DFT results

[GGA-PBE] Ga2AlAs3 in No. 44, (100)-oriented surface, thickness t = 10.0 Å (remark: doubtful: it includes the strain energy of another functional's geometry): surface energy = 0.6 J/m^2
[GGA-PBEsol] Cd3SeTe2 in I-4m2, (100) surface, 9.0 Å film: surface energy = 0.3 J/m^2
[SCAN] ordered Ga0.6Al0.4As0.2Sb0.8 in No. 8, (010)-oriented surface, thickness t = 8.6 Å (remark: doubtful: it includes the strain energy of another functional's geometry): surface energy = 0.6 J/m^2
[SCAN] Li4SrN2 in I41/amd, (110) surface, 4.0 Å film (remark: doubtful: it includes the strain energy of another functional's geometry): surface energy = 1.5 J/m^2
[PET-OMat-S (machine-learned potential)] ordered PbS0.8Se0.2 in No. 12, (010)-oriented surface, thickness t = 8.6 Å: surface energy = 0.2 J/m^2
[GGA-PBEsol] ordered CoGe0.5Si0.5 in No. 4, (100)-oriented surface, thickness t = 4.5 Å: surface energy = 1.7 J/m^2
[revPBE] ordered Mg0.25Cd0.25Zn0.5O in No. 38, (010)-oriented surface, thickness t = 4.0 Å (remark: doubtful: it includes the strain energy of another functional's geometry): surface energy = 2.2 J/m^2
[GGA-PBEsol] cotunnite (PbCl2), (100)-oriented surface, thickness t = 11.3 Å: surface energy = 0.4 J/m^2
[PET-OMAD-S (machine-learned potential)] monoclinic Y2O3 in C2/m, (100) surface, 18.2 Å film: surface energy = 1.2 J/m^2; vs measured: Y2O3 (monoclinic, C2/m): mean surface energy = 2.78 J/m² (surface enthalpy)
[PET-MAD-S 1.6 (machine-learned potential)] ordered Hf0.6Ti0.4N in No. 12, (100)-oriented surface, thickness t = 13.6 Å: surface energy = 2.8 J/m^2
[MACE-MPA-0+D3(BJ) (machine-learned potential)] α-quartz SiO2, (0001)-oriented surface, thickness t = 5.4 Å: surface energy = 2.4 J/m^2; vs measured: SiO2 (quartz, P3121): mean surface energy = 0.78 J/m² (powder)
[GGA-PBEsol] ZrWC2 in P-6m2, (11-20) surface, 9.3 Å film: surface energy = 3.6 J/m^2
[GGA-PBEsol] CuInSSe in No. 156, (11-20)-oriented surface, thickness t = 8.0 Å: surface energy = 0.3 J/m^2
[r²SCAN+rVV10] TiW in No. 65, (010)-oriented surface, thickness t = 6.8 Å (remark: doubtful: it includes the strain energy of another functional's geometry): surface energy = 2.9 J/m^2
[AM05] InGaSb2 in Cm, (010) surface, 14.1 Å film (remark: doubtful: it includes the strain energy of another functional's geometry): surface energy = 0.4 J/m^2
[GGA-PBE] KSb2 in C2/m, (010) surface, 6.3 Å film: surface energy = 0.3 J/m^2
[LDA] AuCdSn8 in C222, (010) surface, 17.7 Å film (remark: doubtful: it includes the strain energy of another functional's geometry): surface energy = 0.6 J/m^2
[LDA] LaNiBN in No. 129, (100)-oriented surface, thickness t = 5.6 Å: surface energy = 1.9 J/m^2
[PET-OMat-S+D3(BJ) (machine-learned potential)] RuS2 in Pnnm, (100) surface, 9.0 Å film: surface energy = 2.0 J/m^2
[GGA-PBE] ordered Ga0.4Al0.6As0.6Sb0.4 in No. 160, (11-20)-oriented surface, thickness t = 4.2 Å (remark: doubtful: it includes the strain energy of another functional's geometry): surface energy = 0.4 J/m^2
[GGA-PBEsol] ordered Sc0.75In0.25N in No. 166, (11-20)-oriented surface, thickness t = 4.8 Å: surface energy = 2.8 J/m^2
[r²SCAN] PtNiSi2 in No. 31, (100)-oriented surface, thickness t = 7.0 Å (remark: doubtful: it includes the strain energy of another functional's geometry): surface energy = 1.8 J/m^2
[GGA-PBEsol] marcasite-type OsP2 in Pnnm, (010) surface, 14.7 Å film: surface energy = 2.2 J/m^2
[GGA-PBEsol] Ta2O5 in No. 59, (010)-oriented surface, thickness t = 19.7 Å (remark: doubtful: it includes the strain energy of another functional's geometry): surface energy = 0.9 J/m^2